Simulation summary

formula, case, theory, remark, result
Si3N4(0001) (β phase) covered by NH2 at 6.0 per nm² and NH at 6.0 per nm², "etch step (*N)2(*NH)Si(NH2) + HF(g) + NH3(g) → (*N)(*NH)SiF(NH2) + *NH + NH3(g) (HF breaking the Si-N back bond (to *N), with NH3 as the proton's relay), 1.50 nm² surface cell", transition-state theory on rev-vdW-DF2//r2SCAN+rVV10, r2SCAN+rVV10 missed its lab check on barriers, "log10 of the rate coefficient in s⁻¹ for crossing the activation barrier from the adsorbed state, 25 °C -16.7; log10 of the rate coefficient in s⁻¹ for crossing the activation barrier from the adsorbed state, 250 °C -4.3; log10 of the rate coefficient in s⁻¹ for crossing the activation barrier from the adsorbed state, 600 °C 2.3"
amorphous InGaZnO4 with a surface OH density of 6.9 nm⁻², "reaction O-GaCl2* + H2O → O-GaCl(OH)* + HCl (co-reactant's ligand exchange; following O-H* + GaCl3 → O-GaCl2* + HCl; the grafted Ga is bonded to one O and one OH of the surface), 1.16 nm² supercell", transition-state theory on HSE06-D3(BJ)//r2SCAN+rVV10, r2SCAN+rVV10 missed its lab check on barriers; one patch of a glass that a learned potential made; the barrier may be largely the molecule's release from another site; the products lie above the transition state, log10(kf/s⁻¹) at 300 °C starting from the adsorbed pre-reaction complex 4.1; log10(kf/s⁻¹) at 400 °C starting from the adsorbed pre-reaction complex 5.5
otherwise H-covered Si(001)-2×1 with rebonded SB steps, "reaction Si2H6(g) → SiH3* + SiH3* (dissociative adsorption) at two neighbouring rebonded atoms at a step's foot (bare Ge and bare Ge), 4.73 nm² cell", transition-state theory on HSE06-D3(BJ)//r2SCAN+rVV10, r2SCAN+rVV10 missed its lab check on barriers, "lg(k/s⁻¹), adsorbed state → TS, at 800 °C 10.4; lg(k/s⁻¹), adsorbed state → TS, at 1000 °C 10.6"
hydroxylated monoclinic ZrO2(-111) surface with a bridging OH density of 4.5 nm⁻², "reaction O-H* + MoO2Cl2 → O-MoO2Cl* + HCl (first ligand exchange), 1.33 nm² surface cell", transition-state theory on r2SCAN+rVV10, this method missed its lab check on barriers, "lg(k/s⁻¹), adsorbed state → TS, at 100 °C 6.6; lg(k/s⁻¹), adsorbed state → TS, at 200 °C 7.9; lg(k/s⁻¹), adsorbed state → TS, at 300 °C 8.7; lg(k/s⁻¹), adsorbed state → TS, at 400 °C 9.3"
otherwise H-passivated Si(001)-2×1 surface, "reaction SiH2Cl* + H* → SiH2* + HCl(g) (elimination from an adsorbed fragment; the group's Cl leaves with the other site's H, and its Si atom bonds to that site) at the two atoms of one dimer (Si-SiH2Cl and Si-H), 2.36 nm² surface cell", transition-state theory on ωB97M-V//r2SCAN+rVV10, not checked against measurements, "log10 k (s⁻¹) for barrier crossing from the initial state of the path, 400 °C -8.7; log10 k (s⁻¹) for barrier crossing from the initial state of the path, 600 °C -3.7; log10 k (s⁻¹) for barrier crossing from the initial state of the path, 800 °C -0.5; log10 k (s⁻¹) for barrier crossing from the initial state of the path, 1000 °C 1.6"
W(110) with 5.3 Cl per nm² on its terrace, "etch step *WO2Cl + *Cl → WO2Cl2(g) (the W is an adatom, and takes Cl from the terrace), 1.13 nm² cell", transition-state theory on RPBE//r2SCAN+rVV10, not checked against measurements; a higher saddle may lie on the way; the products lie above the transition state, decimal logarithm of the rate constant for surmounting the barrier (s⁻¹) at T = 25 °C -6.5; decimal logarithm of the rate constant for surmounting the barrier (s⁻¹) at T = 250 °C 1.6; decimal logarithm of the rate constant for surmounting the barrier (s⁻¹) at T = 600 °C 5.9
hydroxylated α-Al2O3(0001) with 15.3 bridging OH/nm², "reaction O-H* + O-Hf(OH)3* → (O)2Hf(OH)2* + H2O (condensation; following O-H* + HfCl4 → O-HfCl3* + HCl and then O-HfCl3* + H2O → O-HfCl2(OH)* + HCl and then O-HfCl2(OH)* + H2O → O-HfCl(OH)2* + HCl and then O-HfCl(OH)2* + H2O → O-Hf(OH)3* + HCl; the grafted Hf is bonded to one O and two OH of the surface), 1.37 nm² surface cell", transition-state theory on ωB97M-V//r2SCAN+rVV10, not checked against measurements; the products lie above the transition state, "decadic logarithm of the kinetic constant for passing over the barrier, k in s⁻¹, at 100 °C 4.8; decadic logarithm of the kinetic constant for passing over the barrier, k in s⁻¹, at 200 °C 6.5; decadic logarithm of the kinetic constant for passing over the barrier, k in s⁻¹, at 300 °C 7.7; decadic logarithm of the kinetic constant for passing over the barrier, k in s⁻¹, at 400 °C 8.4"
α-cristobalite SiO2(101) terminated by 4.9 non-geminal single silanol groups per nm², "reaction O-H* + VO(OiPr)3 → O-VO(OiPr)2* + iPrOH (first ligand exchange), 1.63 nm² surface cell", transition-state theory on r2SCAN+rVV10, this method missed its lab check on barriers, "lg(k/s⁻¹), adsorbed state → TS, at 100 °C 3.0; lg(k/s⁻¹), adsorbed state → TS, at 200 °C 4.9; lg(k/s⁻¹), adsorbed state → TS, at 300 °C 6.1; lg(k/s⁻¹), adsorbed state → TS, at 400 °C 7.0"
otherwise H-passivated Si(001)-2×1 surface, "reaction SiH2Cl2(g) → SiH2Cl* + Cl* (dissociative adsorption; SiH2Cl goes to the C atom and Cl to the Si atom) at the two atoms of one dimer (bare Si and bare C), 2.36 nm² surface cell", transition-state theory on r2SCAN+rVV10, this method missed its lab check on barriers, "lg(k/s⁻¹), adsorbed state → TS, at 800 °C 11.6; lg(k/s⁻¹), adsorbed state → TS, at 1000 °C 11.7"
otherwise H-passivated Si(001)-2×1 surface, "reaction SiH2Cl2(g) → SiH2Cl* + Cl* (dissociative adsorption; SiH2Cl goes to the Sn atom and Cl to the Si atom) at the two atoms of one dimer (bare Si and bare Sn), 2.36 nm² surface cell", transition-state theory on r2SCAN+rVV10, this method missed its lab check on barriers; a barrierless path may exist, "lg(k/s⁻¹), adsorbed state → TS, at 800 °C 10.3; lg(k/s⁻¹), adsorbed state → TS, at 1000 °C 10.5"
slab of AlN(0001) with NH3 on one quarter of the topmost Al atoms and NH2 on all the others, "etch step *Al + *NH2 + HF(g) + H2O(g) → *Al-F + H2O(g) + NH3(g) (HF turning NH2 into NH3, with H2O as the proton's relay), 1.00 nm² surface cell", transition-state theory on RPBE//r2SCAN+rVV10, not checked against measurements; the polar slab has an unscreened field, "log10 of the rate constant of crossing the barrier in s⁻¹ (from an intermediate, 25 °C) -20.7; log10 of the rate constant of crossing the barrier in s⁻¹ (from an intermediate, 250 °C) -6.4; log10 of the rate constant of crossing the barrier in s⁻¹ (from an intermediate, 600 °C) 1.1"
"clean Si(001)-2×1, strained by +1.5% in its plane", "reaction S (adatom) + Si (top layer) → S (top layer) + Si (adatom) (an adatom's exchange into the top layer), 2.44 nm² cell", transition-state theory on HSE06-D3(BJ)//r2SCAN+rVV10, not checked against measurements; a bare dimer is flat rather than buckled in some state; a higher saddle may lie on the way; a structure isn't fully relaxed; its electronic state is in doubt; on this stretched face a flat dimer may be lower; the path was followed in a higher electronic state, "decadic logarithm of the kinetic constant for passing over the barrier, k in s⁻¹, at 400 °C -1.1; decadic logarithm of the kinetic constant for passing over the barrier, k in s⁻¹, at 600 °C 2.2; decadic logarithm of the kinetic constant for passing over the barrier, k in s⁻¹, at 800 °C 4.3; decadic logarithm of the kinetic constant for passing over the barrier, k in s⁻¹, at 1000 °C 5.7"